Computed values

formula, case, theory, remark, E_ads of the molecule (negative = bound) [eV]
pristine W(110), "MoOF4 adsorbed, 1.13 nm² periodic slab model", r2SCAN+rVV10, the adsorbed molecule has a nearly broken bond, -4.13
amorphous SiO2 with 4.1 OH per 100 Å² of surface, "bis(acetylacetonato)dicarbonylruthenium adsorbed on a full inhibitor layer of (dimethylamino)trimethylsilane (bound by SiMe3(NMe2) + H* → SiC3H9* + C2H7N; 2.8 per nm²), 1.45 nm² periodic slab model", r2SCAN+rVV10, not checked against measurements; one patch of a glass that a learned potential made; the slab has a lower form, -0.81
bare Ru(0001), "methoxo(methyl)bis(methylcyclopentadienyl)hafnium adsorbed on a full inhibitor layer of aniline (bound by aniline → C6H6N* + ½ H2; 1.9 per nm²), less one molecule per cell,, 1.57 nm² cell", r2SCAN+rVV10, not checked against measurements, -1.75
amorphous Si3N4 with 4.3 NH2 and 4.3 NH per nm², "MoCl5 adsorbed on a full inhibitor layer of 1,2-ethanedithiol (bound by ethanedithiol + NH2* → C2H5S2* + NH3; 3.4 per nm²), 1.16 nm² cell", optB88-vdW//r2SCAN+rVV10, not checked against measurements; one patch of a glass that a learned potential made; the reference layer relaxed to a lower form; the slab has a lower form, -1.18